Simulation summary

r2SCAN with HSE06 band edges run on CuAlTeSe (Cc), Mg on Al's site, in the growth that favours it most finished: formation energy in the 0 charge state with the Fermi level at the valence band maximum = 1.20 eV, formation energy in the -1 charge state with the Fermi level at the valence band maximum = 1.27 eV
r2SCAN with HSE06 band edges run on AgGeSiP3 (Cm, No. 8), antisite phosphorus on the germanium sublattice (P_Ge), in the growth that favours it most finished: formation energy in the +1 charge state with the Fermi level at the valence band maximum = 1.29 eV, formation energy in the 0 charge state with the Fermi level at the valence band maximum = 1.22 eV, formation energy in the -1 charge state with the Fermi level at the valence band maximum = 1.34 eV, formation energy in the -2 charge state with the Fermi level at the valence band maximum = 2.14 eV, formation energy in the -3 charge state with the Fermi level at the valence band maximum = 2.92 eV
r2SCAN with HSE06 band edges run on SrSi7P10 (P1, No. 1), oxygen replacing phosphorus (O_P), site 1a at 0.55 0.16 0.91, in the growth that favours it most finished: formation energy in the +1 charge state with the Fermi level at the valence band maximum = -0.18 eV, formation energy in the 0 charge state with the Fermi level at the valence band maximum = 1.16 eV, formation energy in the -1 charge state with the Fermi level at the valence band maximum = 3.25 eV
r2SCAN with HSE06 band edges run on Ti2Pd2AlSb (I-42d), Sb vacancy, in the growth that favours it most finished: formation energy in the +1 charge state with the Fermi level at the valence band maximum = 2.99 eV, formation energy in the 0 charge state with the Fermi level at the valence band maximum = 3.52 eV, formation energy in the -1 charge state with the Fermi level at the valence band maximum = 4.18 eV, formation energy in the -2 charge state with the Fermi level at the valence band maximum = 4.97 eV, formation energy in the -3 charge state with the Fermi level at the valence band maximum = 6.09 eV